First-principles data

With the bands' velocities (r2SCAN, with PBEsol's spin-orbit correction), we obtain for TaRu7 in P-6m2 a plasma energy ħω_p (r2SCAN) of 5.70 eV.

With DFT (r2SCAN), we obtain for Sc5Se6 in C2/m a plasma energy ħω_p (r2SCAN) of 3.91 eV, a r2SCAN resistivity of a square wire of width 8 nm at 300 K of 50.3 μΩ-cm, a r2SCAN electron-phonon resistivity at 77 K in the Ziman approximation of 4.97 μΩ-cm, an electron transport lifetime τ_tr at 300 K (Drude model, r2SCAN) of 9.0 fs, a temperature coefficient of the phonon-limited resistivity at 300 K in r2SCAN of 0.368 % per K and a maximum-to-minimum directional resistivity ratio from the r²SCAN functional of 1.44.

Calculations on MgZn2-type KNa2 with DFT (r2SCAN) yield a plasma energy ħω_p (r2SCAN) of 4.03 eV, a r2SCAN resistivity of a square wire of width 8 nm at 300 K of 29.0 μΩ-cm, a phonon contribution to the electrical resistivity at 77 K (Ziman formula) of 2.13 μΩ-cm, an electron transport lifetime τ_tr at 300 K (Drude model, r2SCAN) of 29.7 fs, a temperature coefficient of the phonon-limited resistivity at 300 K in r2SCAN of 0.343 % per K and a maximum-to-minimum directional resistivity ratio from the r²SCAN functional of 1.07.

With the bands' velocities (r2SCAN, with PBEsol's spin-orbit correction), we obtain for Ti3TaGe2C2 in P3m1 a plasma energy ħω_p (r2SCAN) of 4.79 eV.